DFT results

gas-phase EI fragmentation PbF₄ + e⁻ → [PbF₃]⁺ + F + 2e⁻ by B2GP-PLYP-D3(BJ)//ωB97X-D3(BJ) (remark: not checked against measurements) => thermochemical onset at 0 K 13.88 eV
the gas-phase dissociative electron attachment e⁻ + HfCp2Cl → HfCp2⁻ + Cl by ωB97M-V//ωB97X-D3(BJ) (remark: not checked against measurements) => thermochemical onset at 0 K 5.42 eV